Computed values

A Cl atom (in Cl3Si; bonded to Si, and to Ir of the surface) of reacted SiCl4 (split into Cl3Si (on Ir and O) and Cl (on Ir)) on p(2×2)-O/Ir(111) (0.25 ML, fcc hollow) (at a coverage of 0.98/nm²) was studied in r2SCAN+rVV10 (remark: other products may be lower), where its d_Cl-Si equals 2.13 Å, its adsorbate–substrate bond distance d(Cl–Ir) equals 2.51 Å and its z coordinate relative to the highest non-hydrogen atom of the slab without adsorbate equals 1.3 Å. A Cl atom (in C3H7Cl2Si; bonded to Si; one of 2 alike) of the adsorbed product of the step O-H* + Si(nPr)Cl3 → O-Si(nPr)Cl2* + HCl on amorphous SiO2 with 4.1 OH per nm² (coverage 0.69 per nm²) was studied in r2SCAN+rVV10 (remark: one small patch, and a learned potential made the glass; the surface is metastable, as it has a lower form; the product may have lower forms), where its d_Cl-Si equals 2.04 Å and its z coordinate relative to the highest non-hydrogen atom of the slab without adsorbate equals 2.0 Å. A Cl atom (bonded to Si, and to Ru of the surface) of intact adsorbed Si(nPr)Cl3 on Ru(0001), with a quarter layer of O in hcp hollows (2×2) (coverage 0.99 per nm²) was studied in r2SCAN+rVV10 (remark: at best metastable, as a reacted form is lower), where its d_Cl-Si equals 2.11 Å, its adsorbate–substrate bond distance d(Cl–Ru) equals 2.62 Å and its z coordinate relative to the highest non-hydrogen atom of the slab without adsorbate equals 1.4 Å. A Cl atom (bonded to Si; accepting an H bond from O; one of 2 alike) of intact adsorbed SiCl2 on hydroxyl-covered (0001) face of alpha-Al2O3 bearing 15.3 bridged OH groups per square nanometre (at a coverage of 0.73/nm²) was studied in r2SCAN+rVV10, where its d_Cl-Si equals 2.17 Å, its acceptor···H separation in the H bond accepted from O–H equals 2.32 Å and its z coordinate relative to the highest non-hydrogen atom of the slab without adsorbate equals 2.7 Å. A Cl atom (bonded to Si of the surface) of the adsorbed product of the step HfCl4 → HfCl3* + Cl* on bare β-Si3N4(0001) (coverage 0.67 per nm²) was studied in r2SCAN+rVV10 (remark: the surface is metastable, as it has a lower form; the product may have lower forms), where its adsorbate–substrate bond distance d(Cl–Si) equals 2.06 Å and its z coordinate relative to the highest non-hydrogen atom of the slab without adsorbate equals 1.5 Å. A Cl atom (bonded to Si; one of 2 alike) of intact adsorbed Si2Cl6 on clean (110)-oriented RuAl surface (at a coverage of 1.00/nm²) was studied in r2SCAN+rVV10 (remark: at best metastable, as a reacted form is lower), where its d_Cl-Si equals 2.04 Å and its z coordinate relative to the highest non-hydrogen atom of the slab without adsorbate equals 5.4 Å. Se on a lattice site next to an interstitial Cl atom in silicon (charge state +1, Cs symmetry) was studied in r2SCAN, where its Cl-Si bond distance at the defect in the 64-site cell with one k-point equals 2.058 Å and its net μ_spin equals 0 μ_B.